Simulation summary

compound & space group & system & theory & result \\
\hline
fcc Ti & - & Mn at a substitutional site (Mn_{Ti}), 1/27 substitution & optB86b-vdW & density of electronic states g(E) within roughly 0.4 eV on either side of the Fermi level 1.638 states/eV per atom; spin polarization around the Fermi energy -0.70 %; net μ_spin per cell 2.406 Bohr magnetons; largest on-site spin moment 2.663 Bohr magnetons \\
Co2NiSi6 & P-3m1 & As substituting for Si (next to 1 Co and 3 Ni), 1 in 24 & DFT (PBEsol) & density of electronic states g(E) within roughly 0.4 eV on either side of the Fermi level 0.239 states/eV per atom \\